DFT results

DFT (PBEsol) gives InGaAl6Sb8 [Cm, no. 8] a hole mass (harmonic mean over directions) of 0.149 m_e and an energy of mixing from InAl3Sb4 and GaAl3Sb4 in the P3m1 structure of -0.504 meV/atom.

rev-vdW-DF2 gives Mo2O2Br3Cl5 [P1, no. 1] (remark: doubtful) a hole mass (harmonic mean over directions) of 1.633 m_e.